Co$_3$FeLi$_4$O$_{16}$P$_4$ (space group Pm)
functional: r2SCAN+U
mean Bader charge (Li): 0.91 e
mean Bader charge (Co): 1.48 e
mean Bader charge (Fe): 1.53 e
mean Bader charge (P): 3.86 e
mean Bader charge (O): -1.56 e

ZnGe(SO4)3 (space group R3c)
functional: DFT-r2SCAN
mean Bader charge (Zn): 1.53 e
mean Bader charge (Ge): 2.71 e
mean Bader charge (S): 4.12 e
mean Bader charge (O): -1.38 e

Pd$_9$Sn$_2$Ta (space group P4/mmm)
functional: DFT-r2SCAN
mean Bader charge (Ta): 1.64 e
mean Bader charge (Pd): -0.36 e
mean Bader charge (Sn): 0.81 e

Au$_3$Ba$_2$Sn$_5$ (space group C2/c)
functional: DFT-r2SCAN
mean Bader charge (Ba): 1.31 e
mean Bader charge (Au): -1.01 e
mean Bader charge (Sn): 0.08 e

La3Ag3Sb4 (space group I-43d)
functional: r2SCAN+rVV10
mean Bader charge (La): 1.58 e
mean Bader charge (Ag): -0.52 e
mean Bader charge (Sb): -0.80 e

Ga$_2$GeNa$_2$Se$_6$ (space group Fdd2)
functional: r2SCAN+rVV10
mean Bader charge (Na): 0.86 e
mean Bader charge (Ga): 1.08 e
mean Bader charge (Ge): 1.07 e
mean Bader charge (Se): -0.83 e

ordered Ta$_{0.5}$Nb$_{0.5}$Ga (space group Pmc2$_1$)
functional: DFT-r2SCAN
mean Bader charge (Ta): 0.88 e
mean Bader charge (Nb): 0.89 e
mean Bader charge (Ga): -0.88 e

IrLa$_2$Ni$_4$Sb$_3$ (space group P$\bar{4}$m2)
functional: DFT-r2SCAN
mean Bader charge (La): 1.56 e
mean Bader charge (Ni): -0.30 e
mean Bader charge (Ir): -0.91 e
mean Bader charge (Sb): -0.34 e